r2SCAN meta-GGA predicts that Mo diffusion along the Σ5(210)[001] STGB in fcc Rh (remark: this method missed its lab check) has an E_a along [001], with any defect formation energy included of 2.13 eV, an E_a along [12̄0], with any defect formation energy included of 2.46 eV, an activation energy in the easiest direction minus the bulk value of -1.80 eV and a lowest grain-boundary diffusion activation energy relative to bulk, including the segregation energy of -1.86 eV. r2SCAN meta-GGA gives S diffusion along the Σ5(210)[001] STGB in fcc Ir (remark: this method missed its lab check) an E_a along [001], with any defect formation energy included of 1.67 eV, an E_a along [12̄0], with any defect formation energy included of 1.95 eV, an activation energy in the easiest direction minus the bulk value of -1.05 eV and a lowest grain-boundary diffusion activation energy relative to bulk, including the segregation energy of -3.03 eV. DFT (PBEsol) predicts that Ag diffusion along the Σ3 (111)[1-10] symmetric tilt grain boundary in bcc Mo (remark: the same calculation in r2SCAN missed its lab check) has an E_a along [11̄0], with any defect formation energy included of 2.17 eV, an E_a along [112̄], with any defect formation energy included of 2.17 eV, an activation energy in the easiest direction minus the bulk value of -1.63 eV and a lowest grain-boundary diffusion activation energy relative to bulk, including the segregation energy of -2.78 eV. DFT (PBEsol) gives lattice diffusion of Pd in fcc Cu (remark: the same calculation in r2SCAN missed its lab check) a sum of migration energy and any defect formation energy of 2.20 eV.